Ruddlesden-Popper Ba₄Zr₃S₁₀ (#139) / r²SCAN+rVV10 / ΔHf: -2.2 eV per atom
tetragonal LaMg₁₂ (#139) / r²SCAN / spectral width of the hyperbolic region: 0.00 eV / metric chroma (C*): 3 / L* value: 90 / a*: 3 / CIELAB yellow-blue coordinate b*: 0.0 / minimum plasma energy over polarizations: 3.40 eV
(101) monoclinic Tm₂Te₄O₁₁ surface (#15) / r²SCAN / surface energy σ: 0.4 J/m²
monoclinic InAlTe₃ (#9) / r²SCAN+rVV10 with independent particles and HSE06's gap, at long wavelengths / independent-particle birefringence Δn in the long-wavelength limit: 0.095 / independent-particle refractive index in the long-wavelength limit: 2.88
Th3P4-type La₃Se₄ / GGA-PBEsol / density ρ: 6.79 g/cc / decomposition energy (negative if stable): -9 meV per atom / electronic density of states at the Fermi level N(EF): 0.92 per eV per atom
rock salt NiO / r²SCAN+U / B0: 213 GPa [expt.: bulk modulus 205 GPa (bunsenite, single crystal, 298 K, adiabatic)]
(100) tetragonal MgHgGe₂P₄ surface (#82) / r²SCAN / surface energy σ: 0.8 J/m²
orthorhombic ZnInAsSe (#31) / HSE / calculated band-gap energy: 1.0 eV
monoclinic Ti₄CO₅ (#12) / r²SCAN+rVV10 / magnetization M: 0.0 μB per atom
hexagonal CaCdPb (#189) / r²SCAN, from the optical spectrum / free-carrier plasma energy: 2.10 eV
rhombohedral CsErTe₂ (#166) / a thermal average over PBEsol's bands (fitted to HSE06's) / conductivity effective mass of holes from the HSE06 band structure: 0.524 m₀
orthorhombic Ti₃ZnB₄ (#47) / phonons alone in r²SCAN, at 300 K / r2SCAN electron mean free path at 300 K, including any spin-orbit correction: 17.3 nm / r2SCAN electron-phonon resistivity at 300 K, SOC-corrected where applicable: 16.81 micro-ohm cm
wakefieldite (YVO₄) / r²SCAN / κL along the highest-κ direction at 300 K (r2SCAN, BTE): 11.46 W/m-K
monoclinic Cs₂TaCl₄F₂ (#12) / r²SCAN+rVV10 / ΔHf: -2.5 eV per atom
tetragonal Ca₂Co₄Ge₃P (#99) / r²SCAN / ΔHf: -0.5 eV per atom
orthorhombic Mn₅Co₃ (#65) / r²SCAN+DMFT at 600 K with a fixed double counting, paramagnetic, from the conductivity under 0.5 eV / ħω_p (DMFT, σ(ω) integrated from 0 to 0.5 eV): 4.58 eV
monoclinic AgPt₂Se₂S₂ (#10) / r²SCAN+rVV10 / magnetization M: 0.0 μB per atom
monoclinic Cu₂ZnSiTeSe₃ (#8) / DD-RSH-CAM with spin-orbit coupling / offset of the lowest direct gap above the band gap calculated with DD-RSH-CAM: 0.00 eV
GeTe3 (P21/c) / r²SCAN / ε_elec from r2SCAN: 15.28
tetragonal Sr₂Sc₂Ge₂O (#139) / HSE / density ρ: 4.47 g/cc / decomposition energy (negative if stable): -65 meV per atom
monoclinic CaThNb₂O₈ (#5) / r²SCAN / κL along the highest-κ direction at 300 K (r2SCAN, BTE): 3.49 W/m-K
Mg2Pt3O8 (R-3m) / HSE / calculated band-gap energy: 3.5 eV
tetragonal NaGaS₂ (#122) / r²SCAN / density ρ: 2.86 g/cc / decomposition energy (negative if stable): -32 meV per atom / cohesive energy: 3.59 eV per atom
tetragonal CaGa₂Te₄ (#97) / DD-RSH-CAM with spin-orbit coupling / offset of the lowest direct gap above the band gap calculated with DD-RSH-CAM: 0.49 eV
CuAu-ordered GaAlAs₂, temperature: 100 / HSE / largest principal value of the lattice thermal conductivity tensor at 100 K (HSE06, phonon BTE): 197.35 W/m-K / κL,avg (100 K, isotopically pure, BTE, HSE06): 207.18 W/m-K / HSE06-BTE ratio of four-phonon to total scattering for heat-conducting modes at T = 100 K: 2.2 % / mean free path above which phonons carry half of the heat at 100 K (Boltzmann transport, HSE06): 1808.7 nm / phonon thermal conductivity along a at 100 K from the BTE with HSE06 force constants: 197.35 W/m-K / κph,b (100 K, HSE06 BTE): 197.35 W/m-K
orthorhombic Y₂Co₃Ge₅ (#72) / r²SCAN / average volume per atom: 16 Å3/atom
orthorhombic CaAgSi₂ (#63) / r²SCAN / ΔHf: -0.3 eV per atom
triclinic BaHf₁₅O₃₁ (#1) / PBE0 / static relative permittivity: 19
Ba3W2O9 (R-3c), temperature: 900, bands: hse06, carriers: electrons, doping: 19 / AMSET without the carriers' screening of phonons (r²SCAN's bands fitted to HSE06's, without spin-orbit coupling) / AMSET-predicted Seebeck coefficient α at 900 K for 10¹⁹ cm⁻³ electron doping: -595 μV/K / n-type PF_max at 900 K calculated with AMSET: 0.7 μW/(cm K²) / peak n-type thermoelectric power factor S²σ at 900 K along the most favorable axis, from AMSET: 0.9 μW/(cm K²) / n-type power factor anisotropy at 900 K (AMSET, best-axis peak over worst-axis value at the same doping): 1.3 / maximum figure of merit zT under electron doping at 900 K using an assumed lattice thermal conductivity: 0.06
rhombohedral Bi₃ScS₆ (#148) / r²SCAN+rVV10 / density ρ: 5.51 g/cc / decomposition energy (negative if stable): 62 meV per atom / cohesive energy: 3.86 eV per atom
tetragonal Mg₂ZnN₂ (#139) / HSE / calculated band-gap energy: 2.5 eV
tetragonal HgBeS₂ (#122) / HSE06+D3 / ΔHf: -0.7 eV per atom